Computed values

With PBE+D3(BJ), we obtain for a 2D sheet of Bi1 Sb1 Te3 in P2/m, #10 (2 layers) an electron affinity χ of 4.34 eV.

With DFT-PBE, we obtain for CuAl2-type AgIn2 a formation energy from the elements of -0.03 eV atom⁻¹.

With HSE06@PBE, we obtain for a (110) film of CdTe (about 9 Å thick) a calculated direct gap E_g,dir of 2.154 eV.

Calculations on a neutral In vacancy defect in CuPt-ordered InGaSb2 (28-atom cell, from the pure elements) with DFT-PBE (remark: doubtful) yield a defect formation enthalpy ΔH_f of 2.11 eV.

Calculations on a (11-20) slab of 1H-CaAlSi (8.4 Å film) with PBE+D3 yield a work function of 4.32 eV.

With DFT-PBE, we obtain for a Cu dopant on a Mg site (site 2 of 2) in Mg1 O3 Zn2 in P3m1, #156 (1 in 6) an a-axis length of 3.294 Å, a cell parameter along the c axis of 15.68 Å, a mean distance between the dopant and its 4 nearest neighbours of 2.007 Å and a relative variation of the volume per atom of -0.020 %.

With HSE06@PBE, we obtain for the (010) surface of In2Al2BAs5 in Cm (4.0 Å film) an electron affinity χ of 3.58 eV.

With DFT-PBEsol, we obtain for a (110) slab of Al1 Cu1 Ti2 in Pmmm, #47 (9.2 Å film) a DOS near E_F (about ±0.2 eV) of 1.083 states/eV per atom.